Calculated properties

Within HSE06 hybrid DFT, a neutral missing Al atom (site 2 of 3) in Al3 Fe1 Ir4 (P4/mmm, #123) (32-atom cell) is found to have a DOS within ~0.4 eV of EF of 0.125 states/eV per atom, a spin polarization P close to the Fermi level of 29.42 %, a net spin magnetic moment per cell of 17.9 Bohr magnetons and a maximum local spin moment of 3.697 Bohr magnetons.
Tl substituting for Ga (4-fold site) in Ga3 Ni4 Sn1 Sr2 (C222, #21) (1 in 9) was studied in mBEEF (remark: doubtful: it includes the strain energy of another functional's geometry), where its ΔE_sub equals 0.75 eV.
Within optB86b-vdW, Ni substituting for Ge in Al3 Cu1 Ge2 Mg3 (P31m, #157) (1 in 6) is found to have a DOS within ~0.4 eV of EF of 0.279 states/eV per atom.
Within DFT (PBEsol), Ca1 Cu2 O4 Sr1 (I4/mmm, #139) is found to have a shear sound speed (polycrystalline) of 3.658 km/s and a Debye temperature (elastic) of 524.2 K.